We ran RPBE on rescaled r2SCAN geometries on the Mn-O pair (Mn on Co's site and interstitial O) in Co (Fm-3m) (108-site supercell) (remark: not checked against measurements; the functionals find different magnetic states; only an order of magnitude, with no vibrational entropy) and found that its equilibrium log₁₀[c_pair/(c_1 c_2)] in dilute solution at 100 °C (c_1 and c_2 for unpaired atoms, all concentrations per host atom) is 3.8 and its equilibrium log₁₀[c_pair/(c_1 c_2)] in dilute solution at 400 °C (c_1 and c_2 for unpaired atoms, all concentrations per host atom) is 2.4. When a pair of substitutional manganese (replacing molybdenum) and interstitial nitrogen atoms in cubic Mo (Im-3m) (supercell size: 108 sites) is calculated with PBEsol on rescaled r2SCAN geometries (remark: not checked against measurements; the functionals find different magnetic states; the interaction reaches far, so further shells and periodic images may matter; only an order of magnitude, with no vibrational entropy), the equilibrium log₁₀[c_pair/(c_1 c_2)] in dilute solution at 100 °C (c_1 and c_2 for unpaired atoms, all concentrations per host atom) is 13.5 and the equilibrium log₁₀[c_pair/(c_1 c_2)] in dilute solution at 400 °C (c_1 and c_2 for unpaired atoms, all concentrations per host atom) is 7.6.